Simulation summary

We ran GAM on rhombohedral CrP2Se6 in R3 (-1.5% biaxial strain in the (0001) plane) and found that its density of states within about 0.2 eV of the Fermi energy is 0.516 states/eV per atom, its spin polarisation in the vicinity of the Fermi level is 76.82 % and its largest local spin magnetic moment μ_spin is 3.082 Bohr magnetons.
We ran r2SCAN on tetragonal MgPt2Al in P4/mmm (+0.5% uniaxial strain along [001]) and found that its unit cell dimension a is 2.902 Å, its c is 7.111 Å, its crystal density is 12.24 g/cm^3, its average nearest-neighbor distance is 2.661 Å, its shortest Mg nearest-neighbour distance is 2.831 Å and its first-shell Mg bond distance (max.) is 2.902 Å.
When C6N6O3 in P21 (at 2 GPa) is calculated with rVV10 (remark: doubtful), the harmonic mean of the directional hole effective masses is 3.940 m_0.
When In2Ga5PSb6 in R3m (at 0.5 GPa) is calculated with r2SCAN, the volumetric change is -0.943 %.